DFT (PBEsol) run on Mn2OS (P2_1/m), -1.6% biaxial strain parallel to (100) finished: unit cell dimension a = 5.699 angstrom, length of lattice vector b = 3.207 angstrom, unit-cell edge length c = 6.197 angstrom, D_calc = 5.067 g/cm^3, average distance from each atom to its closest neighbor = 2.155 angstrom, shortest O–neighbor distance in the first coordination shell = 2.041 angstrom
DFT (PBEsol) run on BiSbSeTe2, sheet, -1.5% uniaxial strain along a shortest lattice vector finished: unit cell dimension a = 4.146 angstrom, length of lattice vector b = 7.333 angstrom, average distance from each atom to its closest neighbor = 2.970 angstrom, thickness between the outermost atoms = 7.174 angstrom, shortest Bi–neighbor distance in the first coordination shell = 3.029 angstrom, distance from bismuth to the furthest atom in its first coordination sphere = 3.057 angstrom
DFT (PBEsol) run on Hf2Zr3O10 (R-3m), at 2 GPa finished: unit cell dimension a = 3.561 angstrom, unit-cell edge length c = 43.61 angstrom, D_calc = 8.225 g/cm^3, average distance from each atom to its closest neighbor = 2.172 angstrom
DFT (PBE) run on indium copper oxide (InCu7O4) (C2/m) finished: unit cell dimension a = 6.415 angstrom, length of lattice vector b = 6.056 angstrom, unit-cell edge length c = 9.219 angstrom, D_calc = 5.861 g/cm^3, average distance from each atom to its closest neighbor = 1.909 angstrom, angle β between the conventional lattice vectors a and c = 99.35 deg
rev-vdW-DF2 run on h-BN (P63/mmc), +2% uniaxial strain along [1-100] finished: unit cell dimension a = 2.545 angstrom, unit-cell edge length c = 6.554 angstrom, D_calc = 2.269 g/cm^3, average distance from each atom to its closest neighbor = 1.455 angstrom, shortest B–neighbor distance in the first coordination shell = 1.455 angstrom, distance from boron to the furthest atom in its first coordination sphere = 1.472 angstrom [lab value: unstrained BN (hexagonal, P63/mmc): a = 2.5, c = 6.66 Å (298 K), density 2.29 g/cm³ (specific gravity, displacement)]
DFT (r2SCAN) run on indium gallium antimonide (In2GaSb3) (Imm2) finished: unit cell dimension a = 4.535 angstrom, length of lattice vector b = 13.60 angstrom, unit-cell edge length c = 6.419 angstrom, D_calc = 5.574 g/cm^3, average distance from each atom to its closest neighbor = 2.720 angstrom
DFT (r2SCAN) run on rocksalt LaSb, external pressure of 0.5 GPa finished: unit cell dimension a = 6.541 angstrom, D_calc = 6.186 g/cm^3, average distance from each atom to its closest neighbor = 3.271 angstrom, shortest La–neighbor distance in the first coordination shell = 3.271 angstrom, distance from lanthanum to the furthest atom in its first coordination sphere = 3.271 angstrom, volumetric change = -0.887 % [lab value: LaSb (NaCl type (B1), Fm-3m) at ambient pressure: a = 6.48 Å]
DFT (r2SCAN) run on RuPtInSb (Cm), +1.2% biaxial strain in the (001) plane finished: unit cell dimension a = 13.11 angstrom, length of lattice vector b = 4.330 angstrom, unit-cell edge length c = 5.550 angstrom, D_calc = 11.28 g/cm^3, average distance from each atom to its closest neighbor = 2.697 angstrom, shortest In–neighbor distance in the first coordination shell = 2.689 angstrom
DFT (PBEsol) run on WMo (Ama2), +1.2% biaxial strain in the (010) plane finished: unit cell dimension a = 5.059 angstrom, length of lattice vector b = 7.022 angstrom, unit-cell edge length c = 7.188 angstrom, D_calc = 14.55 g/cm^3, average distance from each atom to its closest neighbor = 2.583 angstrom, shortest Mo–neighbor distance in the first coordination shell = 2.512 angstrom
DFT (PBEsol) run on ordered PdGe0.5Si0.5 (P2_1/m) finished: unit cell dimension a = 5.636 angstrom, length of lattice vector b = 3.496 angstrom, unit-cell edge length c = 6.172 angstrom, D_calc = 8.564 g/cm^3, average distance from each atom to its closest neighbor = 2.450 angstrom, angle β between the conventional lattice vectors a and c = 90.04 deg
DFT (PBEsol) run on Ti-Cu compound TiCu (P-6m2) finished: unit cell dimension a = 2.649 angstrom, unit-cell edge length c = 4.527 angstrom, D_calc = 6.725 g/cm^3, average distance from each atom to its closest neighbor = 2.649 angstrom, shortest Cu–neighbor distance in the first coordination shell = 2.649 angstrom, distance from copper to the furthest atom in its first coordination sphere = 2.732 angstrom [lab value: TiCu (amorphous): density 6.25 g/cm³]
DFT (PBE) run on tungsten manganese arsenide (W2Mn3As4) (P6_3/mmc) finished: unit cell dimension a = 8.146 angstrom, unit-cell edge length c = 5.333 angstrom